{"formula": "tetragonal LiO2", "sg": "P4_2/mnm, #136", "xc": "HSE06", "calculated energy band gap [eV]": 0.00}
{"formula": "tetragonal BeCdSnO4", "sg": "I-4, #82", "xc": "GW (G₀W₀@r²SCAN)", "calculated energy band gap [eV]": 3.56}
{"formula": "orthorhombic YSc3In2N6", "sg": "Amm2, #38", "case": "(001) biaxial strain, ε = -1.2%", "xc": "HSE06", "calculated energy band gap [eV]": 1.76}
{"formula": "orthorhombic ScInTe3", "sg": "Cmc2_1, #36", "xc": "HSE06+D3", "calculated energy band gap [eV]": 1.23}